According to DFT (LDA), the monoclinic Ag3CsSe2(100) surface (space group C2/m) (thickness t = 22.8 Å) (remark: doubtful: it includes the strain energy of another functional's geometry) has a surface energy of 0.53 J/m2.

At the PET-MAD-S 1.6 (machine-learned potential) level, triclinic Tl2Ag2S3Se (space group P1) shows a volume of 26.4 Å³/atom.

At the DFT (r2SCAN) level, the neutral La vacancy (V_La) in tetragonal Al2Pd5La (space group I4/mmm) (supercell of 32 atoms) shows a mean outward shift of the defect site's first shell of neighbours of -0.069 Å and a largest shift of a host atom of 0.110 Å.

According to hybrid DFT (HSE06), orthorhombic AgW5 (space group Cmmm) has a density of states within about 0.2 eV of the Fermi level of 0.561 states/eV per atom.

At the r²SCAN+rVV10 level, the neutral Sn vacancy (V_Sn) (site 1 of 2) in rhombohedral Sn3Se4 (space group R-3m) (supercell of 28 atoms) shows a mean outward shift of the defect site's first shell of neighbours of -0.009 Å and a largest shift of a host atom of 0.270 Å.

According to revTPSS, rhombohedral Al6Pt2WNb3 (space group R3m) (remark: doubtful: it includes the strain energy of another functional's geometry) has an energy of formation of -0.59 eV/atom.

According to HISS, orthorhombic FeVTa (space group Imma) (remark: doubtful: it relaxed to a cell whose proportions differ from the given one's by over 8%) has a volume of 13.4 Å³/atom.

According to DFT (r2SCAN), the neutral Si vacancy (V_Si) (site 1 of 3) in tetragonal GaPt3La2Si4 (space group P-4m2) (30-atom cell, chemical potentials of the pure elements) has a defect formation energy of 1.87 eV.

At the DFT-PBEsol level, tetragonal Pt2Sc2Mg (space group P4/mbm) shows a density of states within about 0.4 eV of the Fermi level of 0.725 states/eV per atom.

According to DFT (r2SCAN), Ir substituting for Co in Fe6CoNi5 (space group P4/mmm) (1 in 4) has a substitution energy of -0.07 eV.

At the DFT (r2SCAN) level, the tetragonal Cu2AgMg3(110) surface (space group P4/mmm) (thickness t = 8.8 Å) shows a work function of 3.84 eV.

According to MACE-MPA-0 (machine-learned potential), Se incorporated on the O sublattice (Se_O) (site 1 of 2) in nine-layer rhombohedral barium ruthenium trioxide (1 out of 18) has a substitution energy of 3.42 eV.

At the DFT-PBEsol level, the hexagonal Hf4C2AsS(11-20) surface (space group P-6m2) (thickness t = 6.7 Å) shows a work function of 3.84 eV.

At the DFT (r2SCAN) level, Ge incorporated on the P sublattice (Ge_P) in biphosphammite (H6PNO4) (1 out of 4) shows a lattice constant a of 7.533 Å, a lattice constant c of 7.651 Å, a mean distance from the doped site to its 4 nearest neighbours of 1.754 Å and a change in volume per atom of 5.718 %.

At the MACE-MPA-0 (machine-learned potential) level, Al incorporated on the Zn sublattice (Al_Zn) in hexagonal ZnCd2S3 (space group P63mc) (1 out of 6) shows a substitution energy of -0.18 eV.

At the DFT (r2SCAN) level, the neutral Y self-interstitial (Y_i) in monoclinic Pt3YP (space group Pm) (supercell of 30 atoms) shows a largest shift of a host atom of 0.718 Å.

According to PET-OMAD-S (machine-learned potential), the rhombohedral ZnCu2AuY4(10-10) surface (space group R-3m) (thickness t = 7.1 Å) has a surface energy of 1.15 J/m2.

According to hybrid DFT (HSE06), Cd4Se3Te (space group P-4m2) has a calculated widest gap near the Fermi level of 1.313 eV and a calculated gap between filled and empty levels of 1.313 eV.

At the DFT (r2SCAN) level, tetragonal Al3Co2 (space group I4/mmm) shows a net moment of 0.23 μB/atom.

According to DFT (r2SCAN), S incorporated on the Te sublattice (S_Te) in triclinic Ag2Te2Se (space group P-1) (1 out of 14) has a substitution energy of -0.06 eV.

At the hybrid DFT (HSE06) level, the neutral Cu vacancy (V_Cu) (site 1 of 2) in orthorhombic Al3ZnCu4 (space group Pmma) (supercell of 32 atoms) shows a density of states within about 0.4 eV of the Fermi level of 0.169 states/eV per atom.

At the DFT (LDA) level, Ga incorporated on the In sublattice (Ga_In) (site 1 of 7) in triclinic In7As2Sb5 (space group P1) (1 out of 14) (remark: doubtful: it includes the strain energy of another functional's geometry) shows a substitution energy of -0.07 eV.

According to DFT-PBEsol, Mo4AlS8 (space group I-4m2) (remark: doubtful: the cell isn't fully relaxed) has a density of states within about 0.4 eV of the Fermi level of 0.518 states/eV per atom, a spin polarisation near the Fermi level of -4.85 % and a largest spin moment on one atom of 0.082 μB.

According to DFT (LDA), a neutral Sb vacancy in Y5Sb3 (space group P63/mcm) (32-atom cell, Sb-rich) (remark: doubtful: it includes the strain energy of another functional's geometry) has a defect formation energy of 4.58 eV.

According to DFT (r2SCAN), tetragonal Pd2PtTi (space group P4/mmm) (remark: doubtful: the average over energy may be far from the value at the Fermi level itself, and can even change the other way) has a density of states within about 0.4 eV of the Fermi level of 0.629 states/eV per atom.

At the HSE06+D3(BJ) level, the neutral Se vacancy (V_Se) (site 2 of 4) in monoclinic Pt2SnS2Se4 (space group Cm) (supercell of 36 atoms) shows a calculated widest gap near the Fermi level of 0.535 eV and a calculated gap between filled and empty levels of 0.535 eV.

At the DFT (r2SCAN) level, cubic Pt4LuY3Li4Ge4 (space group P-43m) (remark: doubtful: the cell isn't fully relaxed) shows a volume of 17.0 Å³/atom.

At the optB88-vdW level, orthorhombic RuCo5Ge2Si (space group Amm2) (remark: doubtful: it includes the strain energy of another functional's geometry) shows an energy of formation of -0.11 eV/atom.

According to r²SCAN+D3(BJ)-ATM, the (11-20) surface of CaHgO2 (space group P63/mmc) (8.9 Å film) has a surface energy of 0.80 J/m2.

According to HISS, Te incorporated on the I sublattice (Te_I) (site 2 of 2) in a sheet of Bi2SSeI2 (1 out of 12) (remark: doubtful) has an electron affinity of 5.96 eV.

At the PBEsol+D3 level, tetragonal LaCaSe2 (space group P4/mmm) shows a density of states within about 0.4 eV of the Fermi level of 0.337 states/eV per atom, a shear modulus (Hill average) of 37.21 GPa, a Young's modulus (Hill average) of 94.50 GPa, an elastic constant C11 of 116.4 GPa, an elastic constant C12 of 75.03 GPa and an elastic constant C13 of 16.39 GPa.

According to r²SCAN-L, tetragonal GaNi4Pt4 (space group I4/mmm) (remark: doubtful: it includes the strain energy of another functional's geometry) has an energy of formation of -0.21 eV/atom.